First-principles data

DFT (r2SCAN) gives the orthorhombic SnSiO4 (010) surface in No. 65 (6.5-Å-thick slab) a valence band maximum below the vacuum level of 7.84 eV.

LAK gives the wurtzite indium nitride (11-20) surface in No. 186 (8.8-Å-thick slab) a valence band maximum below the vacuum level of 5.55 eV.